crystal, symmetry, functional, result
Ag4CuPd4, #139, r2SCAN meta-GGA, stiffness matrix element C11 223 GPa; stiffness matrix element C12 82.2 GPa; stiffness matrix element C13 123 GPa; stiffness matrix element C33 176 GPa; stiffness matrix element C44 65.0 GPa; stiffness matrix element C66 23.1 GPa
Ce2K3S6V, #12, r²SCAN+rVV10, first-neighbor distance r(V–S) 2.61 angstrom; first-neighbor distance r(Ce–S) 2.79 angstrom; first-neighbor distance r(K–S) 3.12 angstrom